Calculated properties

trigonal CaMgTe2 in P3m1 was studied in PBEsol, where its conduction-band effective mass equals 0.21 mₑ.

Within HSE06@PBE, a thin film exposing the (110) face of InP (approx. thickness 8 Å, Sb instead of the outermost P) is found to have a calculated band-gap energy of 0.98 eV.

Within PBE, a (100) film of ZrAl3 (about 8 Å thick, with Co for the outermost Al) is found to have a net magnetic moment μ of 0.07 μB per atom.

The (001) surface of TiVSi4 in P2/c (8.1 Å film) was studied in PBE, where its mean nearest-neighbor separation equals 2.465 Å, its separation of the film's two opposite outermost atomic planes equals 7.156 Å and its smallest interatomic separation equals 2.403 Å.

An ultrathin sheet of orthorhombic MoSSe3W in Pmn21 (2 monolayers) was studied in PET-OMat-S+D3(BJ) (machine-learned potential), where its energy of cleavage equals 0.56 J/m².

The (010) surface of YCN in C2/m (9.3 Å film) was studied in r2SCAN, where its calculated band-gap energy equals 0.53 eV.

Within PBEsol, the (111) surface of Mn3Ge in Pm-3m (8.3 Å film) (remark: doubtful) is found to have a density of states within about 0.2 eV of the Fermi energy of 1.336 states/eV per atom and a spin polarization near E_F of 18.17 %.

The (110) surface of CdO in F-43m (10.9 Å film) was studied in PBE+D3, where its calculated band-gap energy equals 0.48 eV. In experiments on bulk CdO (Fm-3m), the optical gap is 2.2 eV.

The (001) surface of Ni in Fm-3m (6.9 Å film) was studied in PBEsol, where its mean nearest-neighbor separation equals 2.407 Å, its separation of the film's two opposite outermost atomic planes equals 5.104 Å and its smallest interatomic separation equals 2.407 Å.

Within PBE+D3(BJ), monoclinic CdK2O3Zn in P21 is found to have a V/N of 16.8 Å³ per atom.

orthorhombic MoP3TaW in Amm2 was studied in PBEsol, where its lowest optical phonon frequency at Γ (imaginary shown as negative) equals 86.55 cm^-1.

Ir2SbAsS2 in P21 was studied in PBEsol, where its conduction-band effective mass equals 0.57 mₑ.

tetragonal GeO4Sn(1 1 0) surface in I41md (7.0 Å thick film) was studied in HSE06@PBE, where its calculated direct band gap equals 3.246 eV.

cubic MnOsTi2 in Fm-3m was studied in PBE, where its unit-cell parameter a equals 6.094 Å.

Pd(0 0 1) surface (7.9 Å thick film) was studied in MEAM (force field), where its surface energy per unit area equals 1.73 J/m². Experimentally, Pd (fcc, Fm-3m) has a mean surface energy of 2.1 J/m².

Within PBEsol, the (010) surface of WMo in Imma (4.4 Å film) is found to have a surface energy per unit area of 3.23 J/m².